Calculated properties

Crystal	Symmetry	Case	Method	Remark	E_f [eV/atom]
AlGaNP	Pmn2₁	-	SCAN	doubtful: it includes the strain energy of another functional's geometry	-0.55
TiMoN₂	P3̄m1	-	PET-MAD-S 1.6 (machine-learned potential)	-	-1.15
WMo₂Si₆	C222	-	LDA	-	-0.49
Ge₂NBr	-	freestanding sheet	PBE	-	-0.06
ordered SnS₁.₂₅Se₀.₇₅	Pm	-	LAK	doubtful: it includes the strain energy of another functional's geometry	-0.42
Mg₄PdZn	C2/m	-	PET-OMat-S (machine-learned potential)	-	-0.30
Sc2TaNbO8	I-4	-	PBE	-	-3.08
ScNbB₂	Pmn2₁	-	PBE	-	-0.62
Be₄CuZn	F4̄3m	-	MACE-MPA-0 (machine-learned potential)	-	-0.08
ScTaPbGe₃	C2	-	r2SCAN	doubtful: it includes the strain energy of another functional's geometry	-0.09
Nb₃VC₂N₂	P6̄m2	-	PBE	-	-0.71
Hf₂CoPt₃Si₄	Cm	-	r2SCAN	doubtful: it includes the strain energy of another functional's geometry	-0.75
Sn₃ZnO₄	I4mm	-	MACE-MPA-0+D3(BJ) (machine-learned potential)	-	-1.39
HfSnS₄	Pc	-	TPSS	doubtful: it includes the strain energy of another functional's geometry	-0.88
TiNbO₄	P2₁/c	-	PBE	-	-2.78
Ti₄CN₃	R3̄m	-	PET-OMAD-S (machine-learned potential)	-	-1.73